Simulation summary

Calculations on monoclinic Mn2Pd6Sb in C2/m, #12 with DFT (r2SCAN) yield a Sb 5p orbital occupancy per atom of 3.5 and a centre of gravity of the occupied Sb 5p states with respect to the Fermi energy of -4.61 eV. Calculations on monoclinic Pd8TeSe2 in C2/m, #12 with DFT (r2SCAN) yield a Pd 4d orbital occupancy per atom of 9.3, a centre of gravity of the occupied Pd 4d states with respect to the Fermi energy of -2.75 eV, a Te 5s orbital occupancy per atom of 1.7, a centre of gravity of the occupied Te 5s states with respect to the Fermi energy of -12.71 eV, a Te 5p orbital occupancy per atom of 3.9 and a centre of gravity of the occupied Te 5p states with respect to the Fermi energy of -5.36 eV. With r2SCAN+rVV10, we obtain for tetragonal ordered RaBr0.5Cl1.5 in P-4m2, #115 a Br 4p orbital occupancy per atom of 5.8, a barycentre of the filled part of the Br 4p band referenced to the valence band edge E_v of -0.67 eV, a Cl 3p orbital occupancy per atom of 5.8 and a barycentre of the filled part of the Cl 3p band referenced to the valence band edge E_v of -1.07 eV. Calculations on CaMoB3 in P21/m with DFT (r2SCAN) yield a Mo 4d orbital occupancy per atom of 5.2, a centre of gravity of the occupied Mo 4d states with respect to the Fermi energy of -3.11 eV, a B 2p orbital occupancy per atom of 2.6 and a centre of gravity of the occupied B 2p states with respect to the Fermi energy of -4.31 eV.